Calculated properties

Q: What does rev-vdW-DF2 give for the band of the C-O stretch of CO bonded to Ru (the higher in wavenumber of 2 such; one mode per cell) at the reacting site after the step O-H* + RuCpEt(CO)2 → O-Ru(C5H5)(CO)2* + C2H6 on alpha-cristobalite SiO2 (101) surface carrying 4.9 × 10¹⁴ single silanols/cm² (A_cell = 1.6 nm²) (remark: such values missed their lab check in r2SCAN+rVV10; the product may have lower forms)?
A: The harmonic frequency is 2038 cm⁻¹.